Simulation summary

Within LDA (VWN), YSi in Pm-3m is found to have a density of states within about 0.2 eV of the Fermi level of 1.063 states/eV per atom and a mean Fermi velocity of 4.312 10⁵ m/s.

Within PBEsol, WSnS4 in No. 187 (remark: doubtful: it includes the strain energy of another functional's geometry) is found to have a formation energy of -0.4 eV per atom.

Within PBEsol, Ca2CoAg in No. 123 (biaxially strained by -1% in the (001) plane) is found to have a strain normal to the (001) plane of 1.221 %.

Within PET-OMat-S (machine-learned potential), Co5Cu in No. 189 (uniaxial [1-100] strain of +3.6%) is found to have a volume of 11 Å³ per atom.

ordered AlP0.25As0.75 in No. 156 was studied in LDA, where its transverse speed of sound in a polycrystal equals 3.514 km/s and its elastic Debye temperature equals 417.1 K.

Within PET-OMat-S (machine-learned potential), calcite-type GaBO3 in No. 167 is found to have a lowest optical phonon at the zone centre (negative if imaginary) of 197.3 cm⁻¹.

CsPbFBr2 in No. 123 (uniaxial [110] strain of -1.5%) was studied in PBE0@PBE, where its calculated smallest direct gap equals 2.962 eV.

A freestanding sheet of WSTe (in-plane strain: +0.5%, biaxial) was studied in PBEsol, where its energy relative to the unstrained cell equals 0.519 meV/atom and its mean in-plane stress, positive in tension equals 0.726 N/m.

TlI in No. 225 ((001) in-plane biaxial strain of +1%, no out-of-plane cell relaxation) was studied in GW (G0W0 from PBE), where its calculated smallest direct gap equals 3.406 eV. In the lab, unstrained TlI (Cmcm) shows a band gap of 2.8 eV.

Within r2SCAN+SOC, YB3O6 in No. 72 (biaxially strained by -2.4% in the (100) plane) is found to have a calculated band gap of 5.8 eV.

TaNbN2 in P-6 was studied in PBEsol, where its lattice constant a equals 5.189 Å, its lattice constant c equals 5.786 Å, its density equals 11.15 g/cm³, its mean distance to the nearest neighbour equals 2.075 Å, its shortest distance from Nb to its first shell of neighbours equals 2.041 Å and its longest distance from Nb to its first shell of neighbours equals 2.168 Å.

In4Ga4Se6TeS in No. 38 (ε = +2% along [010], all other strain components zero) was studied in PBE, where its density of states within about 0.4 eV of the Fermi level equals 0.052 states/eV per atom, its energy relative to the unstrained cell equals 0.992 meV/atom and its uniaxial stress, positive in tension equals 0.670 GPa.

Within PBEsol, TiSi in No. 65 (biaxially strained by +1.5% in the (001) plane) is found to have a lattice constant a of 3.686 Å, a lattice constant b of 4.167 Å, a lattice constant c of 3.742 Å, a density of 4.389 g/cm³, a mean distance to the nearest neighbour of 2.626 Å and a shortest distance from Ti to its first shell of neighbours of 2.626 Å. When unstrained TiSi (Pnma) is measured, the density is 4.21 g/cm³ (X-ray).

Sn2Ge5Si in P3m1 (+2.4% shear strain between [0001] and [11-20]) was studied in PBE+D3(BJ), where its density of states within about 0.2 eV of the Fermi level equals 0.107 states/eV per atom.

Within PBEsol, Y4InN5 in No. 71 is found to have a mean electron effective mass of 0.26 electron masses.

Within PBEsol, a freestanding sheet of Mo3Se5Te (remark: doubtful) is found to have a mean electron effective mass of 0.62 electron masses.